First-principles data

- the gas-phase reaction YCp2(OMe) → YCp2 + OMe: ωB97M(2)//PBE0-D3(BJ) (remark: not checked against measurements) bond dissociation enthalpy, ΔH_298 474.3 kJ/mol
- the gas-phase reaction MoF5(NCO) → MoF5 + NCO: PBE0-D3(BJ) (remark: not checked against measurements) bond dissociation enthalpy, ΔH_298 238.7 kJ/mol, reaction entropy change at 298 K, 1 bar 188 J/(mol K)
- the gas-phase reaction LaHCl2 → LaCl2 + H: PBE0-D3(BJ) (remark: not checked against measurements) bond dissociation enthalpy, ΔH_298 277.7 kJ/mol, reaction entropy change at 298 K, 1 bar 99 J/(mol K)
- gas-phase reaction SnMe3(acac) → SnMe2(acac) + Me, acac: acetylacetonato: r2SCAN-D4//PBE0-D3(BJ) bond dissociation enthalpy, ΔH_298 249.3 kJ/mol